Calculated properties

Na2MgH4 [Cmce]; r²SCAN+rVV10; magnetic moment 0.0 μB per atom
KHfF5 (potassium hafnium fluoride) [#2]; DFT (r2SCAN); magnetic moment 0.0 μB per atom
Ni-Cu-Be compound Ni2CuBe [#225]; DFT (r2SCAN); magnetic moment 0.0 μB per atom
KMgSb [P4/nmm]; r²SCAN+rVV10; magnetic moment 0.0 μB per atom
Ba-Pt compound Ba2Pt [#164]; r²SCAN+rVV10; magnetic moment 0.0 μB per atom
indium monoxide (InO) [#139]; DFT-PBEsol; magnetic moment 0.0 μB per atom
LuMnCoB2 (lutetium manganese cobalt boride) [#119]; DFT (r2SCAN) (remark: the magnetic order is undecided); magnetic moment 0.0 μB per atom
SbTeI [F-43m]; r²SCAN+rVV10; magnetic moment 0.0 μB per atom
Zr2CuP2 [P63/mmc]; DFT-PBEsol; magnetic moment 0.0 μB per atom
Lu2RuZn [Fm-3m]; r²SCAN+rVV10; magnetic moment 0.0 μB per atom
Cs8Hf4AsF21 [#156]; PBE0; magnetic moment 0.0 μB per atom
Y5Se4 (yttrium selenide) [#87]; DFT-PBEsol; magnetic moment 0.0 μB per atom
LiZn3BO5 [#4]; DFT (r2SCAN); magnetic moment 0.0 μB per atom
NaZn2Cl5 [P21]; r²SCAN+rVV10; magnetic moment 0.0 μB per atom
Ga2Al4O9 [P-3c1]; DFT (r2SCAN); magnetic moment 0.0 μB per atom
LiYCu4Te4 (lithium yttrium copper telluride) [#10]; r²SCAN+rVV10; magnetic moment 0.0 μB per atom
Rb7Au3O2 (rubidium gold oxide) [#139]; r²SCAN+rVV10; magnetic moment 0.0 μB per atom
K4Li3Be3(BF4)F12 [#143]; r²SCAN+rVV10; magnetic moment 0.0 μB per atom
SrHg2GeF6 [#225]; DFT (r2SCAN); magnetic moment 0.0 μB per atom
Cs3HgBr5 (cesium mercury bromide) [#140]; r²SCAN+rVV10; magnetic moment 0.0 μB per atom
Sn3IrBO3 [#146]; r²SCAN+rVV10; magnetic moment 0.0 μB per atom
zinc chromate (ZnCrO4) [#63]; DFT (r2SCAN); magnetic moment 0.0 μB per atom
SrSiN2 [#33]; DFT (r2SCAN); magnetic moment 0.0 μB per atom
lanthanum manganite (LaMnO3) [#74]; DFT (r2SCAN); magnetic moment 0.8 μB per atom
rubidium triborate (RbB3O5) [#82]; DFT (r2SCAN); magnetic moment 0.0 μB per atom
rubidium hexaiodostannate (Rb2SnI6) [#225]; r²SCAN+rVV10; magnetic moment 0.0 μB per atom
Ca2GaGe3 (calcium gallium germanide) [#186]; DFT (r2SCAN); magnetic moment 0.0 μB per atom
YThCCl2 [#156]; r²SCAN+rVV10; magnetic moment 0.0 μB per atom
Tl3BS3 [#11]; r²SCAN+rVV10; magnetic moment 0.0 μB per atom
CaCu5-type LaNi5 [P6/mmm]; DFT (r2SCAN); magnetic moment 0.3 μB per atom
NASICON-type Li3V2(PO4)3 [#148]; r²SCAN+U; magnetic moment 0.2 μB per atom
Ga2AsSeBr [#36]; rev-vdW-DF2; magnetic moment 0.0 μB per atom